With r2SCAN meta-GGA, we obtain for C_O + H near the interface of amorphous Al2O3 on amorphous In3GaZn2O8 (0.3 Å into the a-Al2O3 from interface 1) (remark: one site in one model; one charge is only metastable; the glass itself may hold the carrier; includes a wider rearrangement of the stack; its depth differs with its charge; the same calculation in HSE06 missed its lab check) a Fermi level above the amorphous In3GaZn2O8 VBM at which charge states +3 and -1 have equal formation energy of 2.02 eV and a Fermi level above the amorphous In3GaZn2O8 VBM at which charge states +2 and +1 have equal formation energy of 1.59 eV.
With rev-vdW-DF2, we obtain for the reaction Ir(CH2CHCH2)2* → Ir(CH2CHCH2)(CH2CHCH)* + H* on Ir(100) a C-H separation at the saddle point for the dissociating bond of 1.52 Å, a ν‡ (magnitude of the imaginary frequency, fixed slab) of 757 cm^-1, a transition-state net Bader charge of the adsorbate of -0.15 e and a ZPE correction to Ea,fwd of -0.12 eV.
With RPBE//rev-vdW-DF2, we obtain for SiH3Cl adsorbate on CoSi2(111) (Si termination) precovered with acetylacetonate at 3.4 nm⁻² (1.49 nm² cell, acac: acetylacetonate) (remark: the same calculation in rev-vdW-DF2 missed its lab check on clean surfaces; the layer has a lower arrangement that the search missed) an adsorption energy, with more negative values meaning stronger binding of 0.12 eV.
Calculations on the aqueous reaction of the H2PO4⁻ ion with Si(OH)3-OB(OH)2 (a model cluster for borosilicate glass) that breaks the Si–O bond (with 3 extra explicit water molecules and 1 M etchant, via an associative route) with r2SCAN-D4/SMD//B3LYP-D4 (remark: this method missed its lab check) yield a ΔG‡ at 25 °C (maximum rise in G from the reactants or any prior minimum) of 50.6 kJ mol⁻¹ and a log10 k (Eyring, per bond, k in s⁻¹, 25 °C, 1 M etchant) of 3.9.
Calculations on Si on C's site in 3C-SiC in F-43m (net spin 1 μB at charge +1 and 0 μB at charge 0) with DD-r2SCAN + one-dimensional multiphonon theory with HSE06 coupling (remark: the carrier changes its orbital on the way; other routes probably dominate; such values missed their lab check badly, and real capture can be far faster) yield a direct non-radiative multiphonon capture cross-section for electrons at 300 K, defect initially in charge state +1 of 2.1e-24 cm².
With rev-vdW-DF2, we obtain for the band of the symmetric N-C stretch of CH3 bonded to N (3 modes per cell) at the reacting site after the step O-H* + Hf(NMe2)4 → O-Hf(NMe2)3* + HNMe2 on MgO(111) bearing 13.1 bridging OH per nm² (cell area 0.9 nm²) (remark: the product may have lower forms) a mean bond length ⟨r⟩ of the stretching bonds of 1.453 Å.
Calculations on the reaction Ti(CH3)CpCl2* → TiCpCl2* + CH3* on Al-terminated Al3Ti(110) with r2SCAN+rVV10//rev-vdW-DF2 (remark: the same calculation in rev-vdW-DF2 missed its lab check; may include the slab's own magnetism) yield an activation barrier relative to the adsorbed reactant of 0.61 eV.
With RPBE ΔSCF on r2SCAN+rVV10 geometries, we obtain for a surface Ta atom (bonded to 5 N and H; 0.7 Å below the adsorbate-free surface's top heavy atom) beside intact adsorbed Ta(NMe2)5 on clean, distorted cubic TaN(100) surface (adsorbate coverage of 0.65 per nm²) (remark: its lab check passed, but had no case like this; the thin slab distorts; the surface is metastable, as it has a lower form; partly dissociated, with a bond stretched by over 18%; the slab is probably too thin, so it may be 0.4 eV off; its calibration, in a metal, may not carry over) a Ta 4f7/2 BE (vs. EF, one-point calibration to experiment) of 23.79 eV.
Calculations on an In atom (bonded to 6 O at 2.07 to 2.34 Å) in non-crystalline In–Ga–Zn oxide with [In]:[Ga]:[Zn] = 3:1:1 (quenched, defect-free, sample ID 6) with r2SCAN with semicore states (remark: such values missed their lab check, which had only other elements; a learned potential made the glass) yield a quadrupole coupling constant C_Q of ¹¹⁵In of -256 MHz.
Calculations on a-In-Ge-O (In:Ge = 5:1) containing an H_i defect (averaged over sites, Fermi level at EC, chemical potential from ½H2) with r2SCAN meta-GGA (remark: a learned potential made the glass; not checked against measurements) yield an energy required to form the defect in charge state +1 of -1.30 eV and a formation energy in charge state -1 (hydride configurations only for charge -1) of 1.56 eV.
Calculations on a single Au adatom on monolayer h-BN under 1.5% of biaxial tension with rev-vdW-DF2 (remark: the same calculation in r2SCAN+rVV10 missed its lab check on metal adatoms) yield an adatom adsorption energy, E_ads = E(slab+atom) − E(slab) − E(atom) of -0.403 eV.
Calculations on an O atom (bonded to 1 Ga and 3 Zn; 3.37 Å from the defect) at interstitial H (charge -1; as a hydroxyl; nearest metals Ga at 2.3 Å, Zn at 2.4 Å, Zn at 2.6 Å, Zn at 2.7 Å and Zn at 3.0 Å) in Ga-Zn-O in the amorphous phase (Ga:Zn at. ratio 1:2) with LAK on r2SCAN geometries (remark: such values missed their lab check; a learned potential made the glass; metals trap two of the electrons, and in HSE06 such forms are almost never as stable as charge +1; includes a lasting rearrangement of the glass) yield a ¹⁷O quadrupolar coupling constant C_Q of -3.15 MHz.